Calculated properties

| Compound | Space group | System | Theory | Remark | Result |
|---|---|---|---|---|---|
| cassiterite (SnO₂) | - | oxygen self-interstitial, charge +1, spin 1/2, about C1 symmetry, nucleus: O with 1 O at 1.31 Å and 2 Sn at 2.09 to 2.34 Å, part of the defect and with the most spin, mean of 2 alike | PBEsol on HSE06 geometries | - | ¹⁷O hyperfine coupling (A_xx + A_yy + A_zz)/3 -20.9 MHz; axial component of the ¹⁷O hyperfine tensor, (A∥ − A_iso)/2 -70.9 MHz; Voronoi spin population of the atom 0.407 electrons |
| H/Si(001)-(2×1) with ε∥ = −1.5% | - | reaction SiH4(g) + H* → SiH3* + H2(g) (exchange with a surface group; the molecule's Si atom gives one of its own H atoms to the leaving group, and takes the surface's) at a surface Si atom, periodic surface cell, 2.29 nm² | transition-state theory on ωB97M-V//r2SCAN+rVV10 with a CCSD(T) cluster correction | not checked against measurements | decadic logarithm of the rate per available site in 1/s, from the gas phase over the barrier, at 1 Torr and 400 °C -12.3; decadic logarithm of the rate per available site in 1/s, from the gas phase over the barrier, at 1 Torr and 600 °C -8.2; decadic logarithm of the rate per available site in 1/s, from the gas phase over the barrier, at 1 Torr and 800 °C -5.5; decadic logarithm of the rate per available site in 1/s, from the gas phase over the barrier, at 1 Torr and 1000 °C -3.6; lg(k/s⁻¹), adsorbed state → TS, at 400 °C -5.1 |
| amorphous 1:1:2 indium-gallium-zinc oxide | - | Zn atom (neighbours O at 1.90, 1.92, 2.00 and 2.06 Å; nearest metal Zn at 2.76 Å; 4.83 Å from the defect) at an O vacancy (charge +1; the missing O was bonded to 1 In, 1 Ga and 2 Zn; nearest metals In at 1.8 Å, Zn at 2.4 Å, Zn at 2.4 Å, Ga at 2.7 Å and Zn at 3.4 Å) | DFT-r2SCAN | a learned potential made the glass; this form is never the stable one in HSE06 | atomic s spin population ρ_s in the PAW sphere 0.002 electrons; p-projected spin density integrated over the atomic PAW sphere 0.002 electrons; net spin of d character in the atom's projector augmented-wave sphere 0.002 electrons |
| Mg–Pt pair (neutral atoms, isolated) | - | lowest state found, E(AB) − E(A) − E(B) | scalar-relativistic Hartree-Fock | not checked against measurements; lacks spin-orbit coupling, which matters here | pair interaction energy at an interatomic distance of 0.9 Å 175.4 eV; pair interaction energy at an interatomic distance of 1 Å 111.7 eV; pair interaction energy at an interatomic distance of 1.1 Å 71.68 eV; pair interaction energy at an interatomic distance of 1.2 Å 45.97 eV; pair interaction energy at an interatomic distance of 1.3 Å 29.89 eV; pair interaction energy at an interatomic distance of 1.4 Å 19.54 eV |
| α-quartz SiO₂ | P3₂21 | silicon-site gallium, charge -1, atom: O with 1 Si at 1.58 Å and 1 Ga at 1.82 Å, 1.8 Å from the defect | PBEsol ΔSCF on r2SCAN geometries | such values missed their lab check | O 1s core-level shift (CLS) referenced to the ideal bulk crystal -2.26 eV |
| amorphous-phase HfO₂, θ(F) = 6.7 nm⁻² | - | ligand transfer F* + AlCl(CH3)2 → CH3* + AlFCl(CH3), which hands CH3 to a top Hf atom (originally bonded to 5 F and 1 O), 1.19 nm^2 surface supercell | transition-state theory on rev-vdW-DF2//r2SCAN+rVV10 | r2SCAN+rVV10 missed its lab check on barriers; one patch of a glass that a learned potential made; the barrier may be largely the molecule's release from another site; the products lie above the transition state; the surface is metastable, as it has a lower form | log10 of the rate in s⁻¹ at which a free site reacts over the barrier with the gas at 1 Torr, 350 °C 3.2; log10 of the rate coefficient in s⁻¹ for crossing the activation barrier from the adsorbed state, 150 °C 0.9; log10 of the rate coefficient in s⁻¹ for crossing the activation barrier from the adsorbed state, 250 °C 3.1; log10 of the rate coefficient in s⁻¹ for crossing the activation barrier from the adsorbed state, 350 °C 4.5 |
| Se vacancy near the interface of h-BN on monolayer WSe2 | - | monolayer WSe₂ side of interface 2, 1.6 Å in, site with 3 W neighbours | TASK | one site in one model; one charge is only metastable; includes a wider rearrangement of the stack; not converged with the cell's size; the same calculation in HSE06 missed its lab check | energy separation from the monolayer WSe₂ VBM up to the (-1/-2) transition level 1.97 eV |
| H-covered Ge(110) surface, apart from the reacting sites | - | reaction Ge2H6(g) → Ge2H5* + H* (dissociative adsorption) at two bonded surface atoms (bare Ge and bare Ge), periodic surface cell, 1.36 nm² | rev-vdW-DF2//r2SCAN+rVV10 | not checked against measurements | precursor-state adsorption energy before reaction (negative = bound) -0.38 eV; energy of the product relative to the separated reactants -1.42 eV |
| P–Zn pair (neutral atoms, isolated) | - | lowest-energy state found, zero impact parameter, as a function of c.m. collision energy | scalar-relativistic Hartree-Fock | not checked against measurements | distance of closest approach at 1000 eV 0.4776 Å; distance of closest approach at 3000 eV 0.3191 Å |
| SiClF3 adsorbed on Si-terminated hexagonal MoSi2(10-11) | - | - | rev-vdW-DF2 | - | F-Si bond length of the adsorbed species 1.58 Å; Si-Cl bond length of the adsorbed species 2.01 Å |
| rutile TiO2 | P42/mnm | vacancy of Ti, charge -3, spin 1/2, about C1 symmetry, nucleus: Ti with 6 O at 1.75 to 2.14 Å, 1.98 Å from the atom with the most spin | PBEsol on HSE06 geometries | this charge is never the stable one; the sign means little, as η is near 1 | ⁴⁷Ti quadrupolar coupling constant 23.3 MHz |
| monoclinic Ga₂O₃ | - | gallium-site tin, charge +1, on the Ga site with 6 O at 1.94 to 2.07 Å, atom: O with 2 Ga at 1.86 to 1.98 Å and 1 Sn at 2.03 Å, 2.0 Å from the defect | PBEsol ΔSCF on r2SCAN geometries | such values missed their lab check | O 1s core-level shift relative to the same site in the perfect crystal 0.69 eV; ΔE_B(O 1s) relative to the perfect-crystal O site average 0.47 eV |
| unsupported 12-cation-layer (001) slab cleaved from ferroelectric o-ZrO₂ (Pca21) | - | P ∥ c, OH⁻(ads) on the P+ face and H⁺(ads) on the P− face, 1 of each per 27 Å² cell | r2SCAN on r2SCAN+rVV10 geometries | not checked against measurements | surface energy per unit area (mean of both faces, relative to the crystal and free H2O at 0 K) 1.24 J m⁻²; energy with respect to the bulk monoclinic (P21/c) phase and isolated H₂O at 0 K 221.8 meV per cation; polymorph energy of the bulk from which the slab was cut, measured from the monoclinic (P21/c) bulk 50.0 meV per cation |
| C | Fd-3m | Al on C's site next to O on C's site, in its lowest form at each charge | DFT-HSE06 | - | relaxation volume ΔV_rel of the +1 charge state, Fermi energy at the valence band edge 10.5 Å^3; trace of the relaxation volume tensor for q = +1, E_F at the CBM 11.3 Å^3; strain derivative of the defect formation energy, dE_f/dε, for biaxial tension in the (001) plane, q = +1, E_F at the VBM -541 meV/%; strain derivative of the defect formation energy for uniaxial stress along [110] (tensile strain positive), charge state +1, E_F at the VBM, minimum over defect orientations -306 meV/%; strain coefficient of the formation energy (tension positive) for uniaxial loading along [110] with free lateral relaxation, most positive over orientations, charge +1, Fermi level at E_V -230 meV/% |
| fluorinated α-Al2O3(0001), with 15.3 F per nm² | - | ligand transfer F* + Zn(CH3)2 → CH3* + ZnF(CH3), which hands CH3 to a top Al atom (originally bonded to 3 O and 3 F), 1.37 nm² cell | r2SCAN+rVV10 | - | ZPE correction to the activation energy from the adsorbed state -0.01 eV; zero-point correction to the apparent activation barrier, measured from the separated reactants 0.02 eV; ΔZPE_ads (before reaction) 0.03 eV |
| gaseous Al(GeH3)Cl2⁻ | - | doublet, anion of: dichloro(germyl)aluminium | ωB97X-D3(BJ) | - | stockholder (Hirshfeld) charge on Al 0.05 e; Hirshfeld charge on the germyl ligand -0.34 e; Hirshfeld charge q(Cl) per atom -0.35 e; Hirshfeld spin population on the Al atom 0.71; Hirshfeld spin population on the germyl ligand 0.15; integrated spin density on each Cl atom (Hirshfeld partitioning) 0.07 |